Simulation summary

| compound | symmetry | case | theory | remark | result |
|---|---|---|---|---|---|
| surface-hydroxylated (0001) α-Al<sub>2</sub>O<sub>3</sub> (areal density of bridging OH = 15.3 nm⁻²) | - | Al atom (bonded to 3 O, and to O of the surface) of intact adsorbed Al(OiPr)3, areal coverage of 0.73 per square nanometer | HSE06 ΔSCF on r2SCAN+rVV10 geometries | its lab check passed, but had no case like this | ΔE<sub>B</sub>(Al 2p3/2) relative to the substrate line 0.76 eV |
| dissociative electron ionisation of an isolated WF<sub>5</sub>(SH) molecule giving neutral WF<sub>4</sub>(SH), F⁺ and 2 outgoing electrons | - | - | CCSD(T)//ωB97X-D3(BJ) | not checked against measurements; some of this molecule's thresholds have a large triples correction | 0 K thermochemical threshold energy 21.48 eV |
| As<sub>2</sub>Se<sub>3</sub> | C2/m | Au interstitial, chemical potentials referenced to the elemental phases | r2SCAN+rVV10 with HSE06 band edges | a lower state may be missing; not checked against measurements | formation energy with the Fermi level at midgap 1.10 eV; most stable charge state with the Fermi level at midgap 1 e |
| α-AlF3(01-12) at its sixfold site | - | ligand transfer F* + SiHCl(CH3)2 → Cl* + SiHF(CH3)2, which hands Cl to a top Al atom (originally bonded to 6 F), 1.92 nm² cell | RPBE//r2SCAN+rVV10 | not checked against measurements | E(most strongly bound state found) − E(separated reactants) -0.54 eV; reaction energy from the most strongly bound state found to the separated products 0.62 eV |
| amorphous ternary oxide containing indium and gallium in a mole ratio of 1 to 2 | - | O atom (bonded to 3 Ga; 2.61 Å from the defect) at interstitial H (charge +1; as a hydroxyl; nearest metals Ga at 2.5 Å, Ga at 2.7 Å, Ga at 2.7 Å, In at 2.7 Å and Ga at 3.3 Å) | LAK on r2SCAN geometries | such values missed their lab check; a learned potential made the glass | ¹⁷O quadrupolar coupling constant C_Q 4.35 MHz |
| GaSb | F-43m | relaxed [100] tensile loading at a fixed hydrostatic pressure of −2 GPa, stress and strain measured from equilibrium at that pressure | GGA-PBEsol | - | true stress in tension at 1% strain 0.57 GPa; true stress in tension at 2.5% strain 1.41 GPa; true stress in tension at 5% strain 2.85 GPa; true stress in tension at 7.5% strain 4.25 GPa; true stress in tension at 10% strain 5.57 GPa; true stress in tension at 12.5% strain 6.81 GPa |
| alpha-GaN | - | Ta interstitial, total spin moment of 1 μB in the +4 charge state and 0 μB in the +3 charge state, with a metastable structure in the +3 charge state | r²SCAN | the same atoms are lower as another defect; such energies were too low in their lab check | vertical emission energy for recombination of a conduction band electron with the defect in charge state +4 0.67 eV; vertical photoionization energy for hole emission from charge state +4 1.69 eV |
| WN | Pm-3m | Ge interstitial | r²SCAN | not checked against measurements | solution energy of Ge relative to bulk Ge 2.61 eV |
| beta-Ga<sub>2</sub>O<sub>3</sub> | - | Sr atom occupying a Ga lattice site, charge 0, spin 1/2, on the Ga site with 6 O at a mean 2.00 Å, about C1 symmetry, nucleus: Ga with 4 O at 1.82 to 1.86 Å, 2.92 Å from the atom with the most spin | DD-PBE0 on HSE06 geometries | a lower, rearranged state exists | C<sub>Q</sub>(⁶⁹Ga) 12.7 MHz; Voronoi atomic spin population ρ -0.005 electrons |
| amorphous Ga-Zn oxide (Ga:Zn = 1:2) | - | Ga atom (neighbours O at 1.85, 1.87 and 1.88 Å; H at 1.65 Å; nearest metal Zn at 2.97 Å; 1.65 Å from the defect) at an O vacancy holding two H (charge +2; as one H on metal and a hydroxyl; the missing O was bonded to 1 Ga and 3 Zn; nearest metals Ga at 1.7 Å, Zn at 2.1 Å, Zn at 2.3 Å, Zn at 2.9 Å and Ga at 3.4 Å) | HSE06 ΔSCF on r2SCAN geometries | not checked against measurements; a learned potential made the glass; without the cell's charged background, about 0.2 eV higher per unit of positive charge | Ga 2p core-level shift (CLS) from the mean Ga binding energy in the pristine film 0.67 eV |
| a Ga dangling bond (backed by three N) with Ge in place of the Ga near the interface of SiO2 on the polar faces of GaN | - | 0.6 Å into the GaN from interface 1, the Ga face, (0001), of GaN against SiO2 | HSE06 | one site in one model; shallow levels aren't counted; the defect moves or rebonds away from this site | charge state with minimum formation energy at the GaN VBM 2 e; q (E<sub>F</sub> at GaN CBM) 0.00 e |
| wurtzite AlN | P63mc | Zn on Al's site next to a vacancy of Al, charge 0, spin 1, about Cs symmetry, nucleus: N with 3 Al at 1.89 Å, with the most spin | r2SCAN on HSE06 geometries | the ground state is unsure; may be spin-contaminated; in a test radical the isotropic part was over 25% off the all-electron value | isotropic part of the nitrogen-14 hyperfine tensor 24.9 MHz; ¹⁴N anisotropic hyperfine constant b (A∥ = a + 2b) 18.8 MHz |
| formation of Rh(CO)<sub>2</sub>* and CH<sub>2</sub>CHCH<sub>2</sub>* from Rh(CH<sub>2</sub>CHCH<sub>2</sub>)(CO)<sub>2</sub>* on the (211) facet of Rh already carrying 1.9 CH<sub>2</sub>CHCH<sub>2</sub>* per nm² | - | surface cell area 1.07 nm² | rev-vdW-DF2 | this method missed its lab check on clean surfaces' barriers; the layer rearranges into a higher form than its reference, and a lower one may exist | E<sub>a</sub> from the adsorbed reactant 0.08 eV; energy of the activated complex relative to the reactant in the gas phase -3.47 eV |
| reaction W((CH3)3CN)2(N(CH3)2)2* → W((CH3)3CN)2(N(CH3)2)* + N(CH3)2* on Si-terminated tetragonal WSi2(112) | - | - | harmonic transition-state theory on optB88-vdW//rev-vdW-DF2 | the same calculation in rev-vdW-DF2 missed its lab check on barriers; the saddle has no imaginary mode on a rigid slab; the surface itself rearranges; the barrier may be too low, as DFT didn't follow the whole path | log10(k<sub>1</sub>/s⁻¹), forward step, T = 200 °C 10.4; log10(k<sub>1</sub>/s⁻¹), forward step, T = 300 °C 10.9; log10(k<sub>1</sub>/s⁻¹), forward step, T = 400 °C 11.3; log10 of the reverse rate constant in s⁻¹ at 300 °C, per site at unit coverages 0.2 |
| α-cristobalite SiO2(101) with 4.9 single silanols per nm² | - | band of the Si-O stretch of O bonded to Hf and Si (mixed with the Hf-O stretch of O bonded to Hf and Si; one mode per cell) at the reacting site before the step O-HfCl3* + H2O2 → O-HfCl2(OOH)* + HCl (earlier: HfCl4 binds at O-H and loses Cl as HCl), 1.6 nm² cell | GGA-PBEsol | not checked against measurements | absolute IR intensity A per cell (E-field perpendicular to the surface) 340 km/mol |
| Ge | Fd-3m | ordered alloy formed by replacing 1 out of every 16 Ge atoms with Be, Ge<sub>15</sub>Be (F-43m), uncharged cell, pure shear stress on (111) along [11-2], other stresses zero | r²SCAN | - | true shear stress at a shear strain of 21% 5.44 GPa; true shear stress at a shear strain of 24.5% 5.90 GPa; true shear stress at a shear strain of 28% 6.17 GPa; true shear stress at a shear strain of 31.5% 6.29 GPa; true shear stress at a shear strain of 35% 6.38 GPa; true shear stress at a shear strain of 38.5% 6.33 GPa |
| rutile TiO<sub>2</sub> | - | Rh atom occupying a Ti lattice site, charge +1, spin 1, about Cs symmetry, nucleus: O with 1 Rh at 1.82 Å and 2 Ti at 2.15 to 2.16 Å, 1.82 Å from the atom with the most spin | PBEsol on HSE06 geometries | - | ¹⁷O A<sub>iso</sub> -5.50 MHz; ¹⁷O dipolar hyperfine coupling T (A∥ = a<sub>iso</sub> + 2T) -14.9 MHz; quadrupolar coupling constant χ of oxygen-17 -3.88 MHz; Voronoi atomic spin population ρ 0.369 electrons |
| gaseous TeO2 | - | name: tellurium dioxide | binary-encounter-Bethe (BEB) theory on Hartree-Fock orbitals with an ωB97M-V threshold | this method missed its lab check | maximum total electron ionization cross section σ<sub>max</sub> 6.67 Å² |
| cubic BAs | F-43m | Ti migration by the interstitial mechanism, path: the lowest for long-range travel, charge +1 | r²SCAN | a change of spin could lower the barrier; not checked against measurements | migration barrier at a hydrostatic volumetric strain of -1.5% 3.414 eV; migration barrier at a hydrostatic volumetric strain of +1.5% 3.238 eV; migration energy at -2% biaxial strain in the (001) plane for the most favorable orientation 3.431 eV; migration energy at +2% biaxial strain in the (001) plane for the most favorable orientation 3.077 eV; migration energy at -1% strain under uniaxial stress along [110], most favorable orientation 3.270 eV; migration energy at +1% strain under uniaxial stress along [110], most favorable orientation 3.203 eV |
| Ge<sub>4</sub>SeS<sub>3</sub> | P-1 | W atom occupying a Ge lattice site, alloy with ordered site occupancy, 2i crystallographic site with 3 adjacent sulfur atoms, 2.44 Å away on average | DD-RSH-CAM | spin-orbit coupling matters here, and is left out; less sure for a partly filled d or f shell; a charge may not be stable | E(0/-) - E<sub>VBM</sub> 1.09 eV; E<sub>CBM</sub> - E(0/-) 0.48 eV; E(-/2-) - E<sub>VBM</sub> 1.31 eV; E<sub>CBM</sub> - E(-/2-) 0.26 eV |
| a Si vacancy near the interface of Hf0.5Zr0.5O2/SiO2 on Si(001) | - | 1.7 Å into the Si from interface 1, the upper (001) face of Si against SiO2, at a site bonded to 4 Si | TASK | one site in one model; one charge is only metastable; the defect moves or rebonds away from this site; includes a wider rearrangement of the stack; the same calculation in HSE06 missed its lab check | ε(+2/0) − E<sub>VBM</sub>, Si -0.43 eV |
| reaction Pt(CH3)(Cp)* → Pt(Cp)* + CH3* on Pt(111) | - | - | rev-vdW-DF2 | this method puts whole depositions too far uphill; an adsorbate's ring lies on the surface, and has nearly left its metal | energy change of the surface reaction, each species adsorbed on its own 0.00 eV |
| amorphous 1:4:1 indium-gallium-zinc oxide | - | O atom (bonded to 1 In and 2 Zn; 3.63 Å from the defect) at an O vacancy holding two H (charge +2; as one H on metal and a hydroxyl; the missing O was bonded to 1 In, 1 Ga and 1 Zn; nearest metals Ga at 2.1 Å, Zn at 2.2 Å, In at 2.7 Å, Ga at 2.8 Å and Zn at 3.1 Å) | HSE06 on r2SCAN geometries | such values missed their lab check; a learned potential made the glass | ¹⁷O quadrupolar coupling constant C_Q 5.73 MHz |
| amorphous ternary oxide containing indium and gallium in a mole ratio of 2 to 1 | - | Ga atom (bonded to 5 O at 1.83 to 2.19 Å), quenched structure 7, no defects | HSE06 on r2SCAN geometries | such values missed their lab check; a learned potential made the glass; the sign means little, as η is near 1 | quadrupole interaction constant C_Q of the ⁷¹Ga nucleus 12.4 MHz |
| Si dangling bond (Si_3≡Si•) with added O near the Al<sub>2</sub>O<sub>3</sub>/Si(001) interface | - | top interface Al<sub>2</sub>O<sub>3</sub>/Si(001), no. 1, 0.9 Å on the Si side | r²SCAN | one site in one model; the site was built around H, so may be tight; a lower structure may be missing; the passivant also bonds to other atoms; not checked against measurements | energy change on passivation, with atoms exchanged with O<sub>2</sub> molecules and the Fermi level at the centre of the silicon band gap (negative if energy is released) -3.84 eV; passivation reaction energy (negative if exothermic) from H<sub>2</sub>O, releasing H<sub>2</sub>, Fermi level at mid-gap of Si -1.35 eV |
| Ga<sub>7</sub>AlAs<sub>8</sub> | F-43m | Y atom occupying an Al lattice site, atomically ordered alloy, each species in equilibrium with its pure elemental phase | r2SCAN with HSE06 band edges | not checked against measurements | formation energy with the Fermi level at midgap -0.01 eV; most stable charge state with the Fermi level at midgap 0.00 e |
| amorphous 3:1:1 indium-gallium-zinc oxide | - | Ga atom (bonded to 4 O; 3.13 Å from the defect) at interstitial H (charge -1; as a hydroxyl; nearest metals Ga at 2.4 Å, Zn at 2.5 Å, In at 2.6 Å, In at 2.8 Å and In at 2.9 Å) | r²SCAN | not checked against measurements; a learned potential made the glass; it may ionize in a larger cell; metals trap two of the electrons, and in HSE06 such forms are almost never as stable as charge +1; includes a lasting rearrangement of the glass; without the cell's charged background, about 0.2 eV higher per unit of positive charge; with the core hole its sign may differ | initial-state contribution to the Ga 1s binding energy shift from the average over Ga atoms in the defect-free film -0.08 eV; initial-state chemical shift of the Ga 1s XPS binding energy from the same atom's defect-free value 0.04 eV |
| aq. HO<sub>2</sub>⁻ oxidation of SiH(SiH<sub>3</sub>)F-SiH<sub>3</sub> (Si-Si bond, Si cluster model) | - | reactants plus 3 explicit H2O, etchant conc. 1 M, multistep oxidative route | ωB97M-V/SMD//B3LYP-D4 | this method missed its lab check; another of the molecules may react from a side branch more easily | activation free energy at 25 °C (largest rise from the reactants or any earlier minimum) 32.9 kJ/mol; log10(k<sub>Eyring</sub>/s⁻¹) per bond at 25 °C with 1 mol/L etchant 7.0 |
| baddeleyite-type HfO<sub>2</sub> | - | Nb atom occupying a Hf lattice site paired with a Si atom occupying a Hf lattice site, total spin moment of 2 μB in the -1 charge state and 1 μB in the -2 charge state, with a metastable structure in the -2 charge state | HISS | such values missed their lab check | Franck-Condon photoionization energy for electron release from charge -2 1.29 eV |
| cubic Y2O3 | Ia-3 | Ge on Y's site next to N on O's site, charge +3, spin 1/2, on the Y site with 6 O at a mean 2.28 Å, about C1 symmetry, nucleus: O with 1 N at 1.35 Å and 3 Y at 2.42 to 2.69 Å, 1.35 Å from the atom with the most spin | HSE06 | - | ¹⁷O A<sub>iso</sub> -23.6 MHz; ¹⁷O dipolar hyperfine coupling T (A∥ = a<sub>iso</sub> + 2T) -41.7 MHz; quadrupolar coupling constant χ of oxygen-17 -11.8 MHz; η 0.72; Voronoi atomic spin population ρ 0.230 electrons; atomic s spin population ρ<sub>s</sub> (PAW sphere) 0.004 electrons |
| β-Si<sub>3</sub>N<sub>4</sub> | - | As atom occupying a N lattice site, Wyckoff 6h N site, charge state -2, off-centre As, phonon–carrier scattering neglected, n<sub>d</sub> = 1×10²⁰ cm⁻³ | HSE06 (partly with r2SCAN force constants) + T-matrix and Boltzmann transport | the same calculation in r2SCAN missed its lab check on dopants that give free carriers; the defect's scattering is probably a little low; this method makes the pure crystal's conductivity far too high | average phonon-defect relaxation rate 1/τ at 2 THz, force-constant change only 0.83 ns⁻¹; average phonon-defect relaxation rate 1/τ at 3 THz, force-constant change only 7.8 ns⁻¹; average phonon-defect relaxation rate 1/τ at 4 THz, force-constant change only 21 ns⁻¹; average phonon-defect relaxation rate 1/τ at 6 THz, force-constant change only 200 ns⁻¹; average phonon-defect relaxation rate 1/τ at 8 THz, force-constant change only 220 ns⁻¹; average phonon-defect relaxation rate 1/τ at 12 THz, force-constant change only 200 ns⁻¹ |
| second intermediate in the aqueous cleavage of the Si-N bond of Si(NH2)2(OH)-N(SiH3)2 (a cluster model of silicon nitride) by HF with HCl | - | 3 further explicit waters, etchant at 1 mol/L, its parts already together, associative path; at this point: adduct | ωB97M-V/SMD//B3LYP-D4 | - | Wiberg bond index (WBI) for the Si-N bond to the departing group 0.69; intrinsic atomic orbital partial charge on the central silicon atom 1.84 e; IAO-derived partial atomic charge on the N being displaced -1.35 e; Wiberg bond order of the new Si–F bond 0.58 |